Calculated properties

compound & space group & case & theory & remark & result \\
\hline
Be4SbO7 & F-43m & - & r2SCAN & - & maximum on-site magnetic moment 0.14 μ_B; volume magnetization μ_0M 0.10 T; magnitude of the spin polarisation P at the Fermi energy 100 %; energy change from FM to the most stable non-FM ordering 21 meV per magnetic atom \\
tetragonal H8 Sn2 Ti5 & P4/mmm & - & r2SCAN & - & volume per atom 10.2 Å³ per atom \\
K4MgBi2 & R-3m & (10-17) surface & r2SCAN & - & γ_surf 0.21 J m-2 \\
Dy3PbC & Pm-3m & - & r2SCAN & - & D_calc 10.03 g/cm3; energy relative to the most stable decomposition products -25 meV atom⁻¹; D(E_F) 0.42 per eV per atom \\
trigonal Au3 Gd1 O6 & P-3 & - & HSE06 & the magnetic order is undecided & net spin moment 0.70 μB per atom \\
ScNb3O6 & P6322 & temperature: 300 & r2SCAN & - & κ_L,c(300 K) from DFT (r2SCAN) + phonon BTE 11.67 W/m·K \\
orthorhombic Cu2 S4 Sb1 Tl1 & Ama2 & - & HSE06 & - & volume per atom 24.2 Å³ per atom \\
monoclinic Fe1 La2 O6 Rh1 & P21/c & - & r2SCAN & - & formation energy from the elements -2.60 eV/atom \\
W4Mo3Te6S8 & R3 & - & DD-r2SCANH with spin-orbit coupling & - & DD-r²SCANH direct–fundamental gap difference E_g,dir − E_g 0.12 eV \\
tetragonal ordered Na0.75Li0.25N3 & P422 & - & r2SCAN & - & formation energy from the elements -0.09 eV/atom \\
tetragonal F1 O3 V2 & P4/m & - & r2SCAN+U & - & volume per atom 12.8 Å³ per atom \\
monoclinic Al1 In1 Na2 Sn4 & P21 & - & HSE06 & - & calculated energy gap 0.70 eV \\